crystal & case & theory & average Bader charge per Be atom [e] & average Bader charge per Zr atom [e] & average Bader charge per O atom [e] \\
\hline
Be-doped antipolar orthorhombic Pbca ZrO$_{2}$ with 3.12% Be on the cation sites and 1.56% charge-compensating O vacancies on the O sites & unstressed, disorder represented by a single Zr$_{31}$BeO$_{63}$ quasirandom cell & r2SCAN+rVV10 & 1.76 & 2.69 & -1.35 \\
Be-doped antipolar orthorhombic Pbca ZrO$_{2}$ with 6.25% Be on the cation sites and 3.12% charge-compensating O vacancies on the O sites & unstressed, disorder represented by a single Zr$_{30}$Be$_{2}$O$_{62}$ quasirandom cell & r2SCAN+rVV10 & 1.76 & 2.68 & -1.35 \\